DFT results

Task: estimate the r2SCAN + SOC result for LaMnNi4 [Cmmm].
Answer: magnetocrystalline anisotropy energy per unit volume 0.54 MJ/m³, MAE 0.30 meV per magnetic atom, μ₀H_K 2.1 T, magnetic hardness parameter κ 1.28, upper limit of the energy product 83 kJ/m³ and spin magnetization μ₀M 0.64 T

Q: What does r2SCAN give for Pd2Pt3Cu [P-3m1]?
A: The bulk modulus B is 216 GPa.

Task: estimate the r2SCAN result for MnHf$_{3}$B$_{7}$ [Cmcm, no. 63].
Answer: spontaneous magnetization 0.18 T and spin polarisation P(E$_{F}$) 20 %

Q: What does r2SCAN give for Rh$_{2}$La$_{3}$Ge$_{4}$ [C2/m, no. 12]?
A: The interband imaginary permittivity ε″ at 3 eV is 13 and the interband imaginary permittivity ε″ at 5 eV is 8.9.